O-covered TiN(111) (1 ML O in the sites the next N layer would occupy), 1/3 of the O carrying H, reaction O-H* + MoOF4 → O-MoF4(OH)*, 0.93 nm² supercell by r2SCAN+rVV10 (remark: not checked against measurements) → reaction energy before product desorption, relative to the separated reactants -1.47 eV
N sitting interstitially at the (211) twin boundary in MoSi2 (C11b structure), areal solute density 1/0.85 nm⁻² by DFT (PBEsol) (remark: not checked against measurements) → solute-induced change in the work of separation per solute atom in the Rice-Wang model, solute staying where cleavage leaves it (negative = embrittling) -1.12 eV
SnF4(001), reaction Sn* + 4 F* + 2 pyridine(g) → Sn vacancy + SnF4(py)2(g) (py = pyridine) at a top Sn atom (originally bonded to 6 F), 1.65 nm² surface cell by rev-vdW-DF2//r2SCAN+rVV10 (remark: not checked against measurements) → net reaction energy per atom removed 0.85 eV
sinoite (disilicon dinitride oxide), F substitutional on O (FO), charge state +1, Cs symmetry by PBEsol at r2SCAN's lattice → interatomic distance d_F–Si from the defect F, averaged over 2 adjacent Si atoms 1.791 Å
substrate-free ZrO2 film 6 cation layers thick, cut parallel to the (001) plane of the tetragonal P42/nmc crystal, indexing cell 3.6 Å × 3.6 Å × 5.2 Å, O-to-NH substitution density of 2 per 26 Å² per side by r2SCAN+rVV10 (remark: not checked against measurements) → cation interlayer distance d_1,2, counted from the surface and averaged over the two sides of the slab 2.506 Å, cation interlayer distance d_2,3, counted from the surface and averaged over the two sides of the slab 2.607 Å, cation interlayer distance d_3,4, counted from the surface and averaged over the two sides of the slab 2.605 Å
CH3C(O)CCHC(CCH)CH(CH)CH2* on Ru(10-15) by rev-vdW-DF2 → Bader charge on the adsorbate (net) -1.79 e, work-function difference between the surface with and without the adsorbate, one adsorbate per 1.69 nm² -0.44 eV, largest harmonic frequency of the adsorbed species 3040 cm^-1
non-crystalline In2O3, In atom (bonded to 7 O at 2.18 to 2.42 Å), undefected host, quenched structure no. 1 by r2SCAN with semicore states (remark: such values missed their lab check, which had only other elements; a learned potential made the glass) → ¹¹⁵In NQCC (C_Q) -147 MHz
gas-phase reaction Zr(OEt)4 + HF → ZrF(OEt)3 + EtOH by r2SCAN-D4//PBE0-D3(BJ) (remark: not checked against measurements; the saddle lies below the separated products; the reactants first form a complex; the barrier from the reactants' complex may be much higher) → ΔH‡ (298 K), one step, relative to separated reactants -53.4 kJ/mol
monoclinic hafnium oxide, complex of a Si substitutional on Hf and a missing O atom (SiHf–VO), charge -1, spin 1/2, on the O site with 3 Hf at a mean 2.08 Å, about C1 symmetry, nucleus: Hf with 6 O at 2.02 to 2.27 Å and 1 Si at 2.75 Å, 2.75 Å from the atom with the most spin by PBEsol on HSE06 geometries (remark: the isotropic part lacks core polarization) → Hf-177 isotropic HFCC 36.8 MHz, b(¹⁷⁷Hf) in A∥ = a + 2b 7.96 MHz
AlN (wurtzite), B content 16.7% of cation sites, (0001) epitaxial film, -1% biaxial strain, alloy modeled by one Al40B8N48 SQS by DFT (PBEsol) (remark: not checked against measurements) → unit-cell dimension a 2.995 Å, c 4.878 Å
gaseous In(SH)2⁻, singlet, anion of: bis(sulfanyl)indium by ωB97X-D3(BJ) → zero-point energy correction 0.471 eV, lowest harmonic vibrational frequency 101 cm^-1, highest vibrational frequency in the harmonic approximation 2749 cm^-1
gas-phase reaction [CaBr2]2 → 2 CaBr2 by CCSD(T)//PBE0-D3(BJ) (remark: not checked against measurements) → heat of dissociation at 298 K 209.2 kJ/mol
α-cristobalite SiO2(101) surface with a coverage of 4.9 F/nm², etch step (*O)2SiF2 + HCl(g) → (*O)SiClF2 + *OH (HCl breaking the Si-O back bond; once the site has reacted with 1 HF), 1.63 nm² surface cell by transition-state theory on HSE06-D3(BJ)//r2SCAN+rVV10 with a CCSD(T) cluster correction (remark: r2SCAN+rVV10 missed its lab check on barriers) → log10 of the rate of passage through the TS in s⁻¹ per free site from the gas-phase reactant at 1 Torr and 25 °C -23.3, log10 of the rate of passage through the TS in s⁻¹ per free site from the gas-phase reactant at 1 Torr and 250 °C -12.4, log10 of the rate of passage through the TS in s⁻¹ per free site from the gas-phase reactant at 1 Torr and 600 °C -6.4, log base 10 of the per-second reaction rate constant of the adsorbed species at 25 °C -17.4, log base 10 of the per-second reaction rate constant of the adsorbed species at 250 °C -5.4
splitting of Si(OSiH3)(SiH3)2-SiH3 (a cluster standing in for silicon buried under its native oxide film) at its Si-Si bond by HF2⁻ dissolved in water, direct reaction in 1 M etchant without forming an adduct, 3 extra explicit solvent waters by ωB97M-V/C-PCM//B3LYP-D4 (remark: this method missed its lab check; B3LYP-D4 and ωB97M-V disagree, so the saddle may be misplaced; a lower path may exist) → Δ‡G at 25 °C (greatest increase from the reactants or any preceding local minimum) 100.7 kJ/mol, lg(k/s⁻¹) per bond from Eyring theory at 25 °C and c(etchant) = 1 mol/L -4.8
trimolybdenum silicide in Pm-3n, no. 223, randomly located silicon vacancy defects (V_Si), 6.2 defects per 100 lattice sites, i.e. 25% of the Si sublattice by LDA on PBEsol geometries → electronic density of states at the Fermi energy, N(EF) 0.43 states/(eV atom)
the aqueous cleavage of the Si-N bond of Si(OH)3-NHSiH3 (a cluster model of silicon nitride) by acetic acid, 3 further explicit waters, etchant at 1 mol/L, associative path by LC-ωPBE-D3(BJ)/SMD//B3LYP-D4 (remark: this method missed its lab check) → Gibbs free energy of association of the separated reactants into the reactant complex at 25 °C 19.4 kJ/mol, G(TS1) − G(separated reactants) for Si–O formation at 25 °C 51.5 kJ/mol, Gibbs free energy change for forming the intermediate adduct from the separated reactants at 25 °C 19.4 kJ/mol, G(TS2) − G(separated reactants) for the Si–N bond-breaking step at 25 °C 40.0 kJ/mol, Gibbs energy ΔG of the post-reactive complex relative to the reactants at infinite separation (25 °C) 6.0 kJ/mol